Simulation summary

At the AM05+U level, GdLaON in P2/m (remark: doubtful: it includes the strain energy of another functional's geometry) shows an energy relative to the composition-weighted average of GdLaO2 and GdLaN2 in their R-3m forms of -68.51 meV atom⁻¹.
According to SevenNet-l3i5 (machine-learned potential), Gd2La2O3N in Pm, No. 6 (remark: doubtful: the cell and its end members may not have kept one structure) has an energy relative to the composition-weighted average of GdLaO2 and GdLaN2 in their R-3m forms of -36.61 meV atom⁻¹.